crystal  space group  case  method  remark  result  observed
tantalum disulfide (TaS2)  R-3m, rhombohedral  -  r²SCAN+D3(BJ)  -  D(E) averaged from about 0.4 eV below to about 0.4 eV above EF 0.436 states/eV per atom  -
Sr2SnO4  P42/ncm  Au substituting for Sn, 1 in 4  PBEsol  -  ΔE_sub 5.86 eV  -
HfZrSe2Te2  Pm, monoclinic  ultrathin sheet, 4 layers  HSE06+D3(BJ)  doubtful: this k-mesh is coarse for a metal  E_vac − E_CBM 4.90 eV  -
(010) Sc2MnRh3 surface  Cmmm, orthorhombic  6.6 Å film  r2SCAN  -  work function 4.18 eV  -
K2CdSbH  P2_1/m, monoclinic  -  HSE06  -  length of lattice vector a 7.517 Å; unit cell dimension b 4.823 Å; c-axis length 8.490 Å; mass per unit volume 3.545 g cm⁻³; nearest-neighbor distance averaged over all atoms 2.570 Å; β (conventional cell) 107.5 degrees  -
Pb4SeTeS2  Cmmm, orthorhombic  -  SevenNet-0 (machine-learned potential)  -  ΔEf -0.49 eV/atom  -
In2AlF6  C2/m  (010) surface, 14.5 Å film  LDA  doubtful: it includes the strain energy of another functional's geometry  surface energy 0.35 J/m²  -
(010) BaFeN3 surface  C2/m, monoclinic  4.4 Å film  HSE06  doubtful  calculated energy gap 0.38 eV  -
(010) Sc6Se5 surface  C2/m, monoclinic  11.3 Å film  PBEsol  -  D(E) averaged from about 0.2 eV below to about 0.2 eV above EF 0.765 states/eV per atom  -
Mg3ZnAl3Ge2  P31m  -  PBEsol  -  D(E) averaged from about 0.4 eV below to about 0.4 eV above EF 0.300 states/eV per atom  -
(001) ζ-Fe2N-type CV2 surface  -  10.0 Å film  PBEsol  -  D(E) averaged from about 0.2 eV below to about 0.2 eV above EF 0.534 states/eV per atom  -
LaCoBC  P4/nmm, tetragonal  -  PBEsol  without LO-TO splitting  highest-frequency Γ mode without LO–TO splitting 936 cm⁻¹  -
(110) LuAlSi surface  Cmcm, orthorhombic  14.7 Å film  N12  doubtful: it includes the strain energy of another functional's geometry  surface energy 1.86 J/m²  -
(11-20) InGa3N2As2 surface  R3m, rhombohedral  7.2 Å film  PBEsol  -  nearest-neighbor distance averaged over all atoms 2.138 Å; film thickness (nucleus to nucleus) 7.208 Å; minimum interatomic distance 1.873 Å  -
Zn2Hg2S3Se  Pm  -  HSE06  -  volume 23.5 Å^3/atom  -
InAl3P4  P-4m2  Sn substituting for Al (site 1 of 2), 1 in 12  HSE06  doubtful: the cell isn't fully relaxed  calculated maximum gap around the Fermi energy 1.841 eV; calculated energy gap between occupied and unoccupied states 0.000 eV  -
TaW3Se7Te  P3m1, trigonal  -  r2SCAN  -  D(E) averaged from about 0.4 eV below to about 0.4 eV above EF 0.246 states/eV per atom  -
rhenium trioxide (ReO3)  P6/mmm, hexagonal  -  r2SCAN  -  calculated energy gap 0.00 eV  ReO3 (Pm-3m): band gap = 0 eV (metallic, no gap)
CaPtAuAl2  P4/nmm, tetragonal  -  HSE03  -  D(E) averaged from about 0.4 eV below to about 0.4 eV above EF 0.448 states/eV per atom  -
ordered CdS0.75Se0.25  P-4m2, tetragonal  neutral vacancy on the S sublattice (site 2 of 2), 32-atom cell  HSE06  -  calculated maximum gap around the Fermi energy 2.098 eV; calculated energy gap between occupied and unoccupied states 2.098 eV  -
NbOBr2  -  Sb substituting for Nb in a sheet, 1 in 8  HSE06  -  ΔE_sub 4.53 eV  -
(001) Ta2Mn surface  I4/mmm, tetragonal  14.5 Å film  r²SCAN+rVV10  -  work function 4.50 eV  -
Sc4RhPd2Ga  R-3m, rhombohedral  Ag incorporated on the Pd sublattice, 1 in 8  r2SCAN  -  D(E) averaged from about 0.4 eV below to about 0.4 eV above EF 0.560 states/eV per atom  -
Au8In  C2/m, monoclinic  -  PBEsol  -  volume 17.4 Å^3/atom  -